{"formula": "I abstraction from adsorbed SiI3N(C(CH3)(NCH(CH3)2))(CH(CH3)2) to give adsorbed SiI2N(C(CH3)(NCH(CH3)2))(CH(CH3)2) and adsorbed I on the Ni/Si-terminated NiSi(010) surface (axes b < a < c)", "xc": "RPBE//rev-vdW-DF2", "remark": "not checked against measurements; the surface itself rearranges; a lower, chelated state may have been missed; may include a sideways shift of the top layer, which this method favours", "reaction energy with each species adsorbed separately [eV]": -0.98}